Simulation summary

Calculations on NaLiAu2F8 [C2/m] with evGW@r2SCAN yield a calculated Eg of 8.0 eV. With HSE06+D3(BJ), we obtain for C6H4ClNO2 [P1] (at 4 GPa) a calculated Eg of 3.9 eV.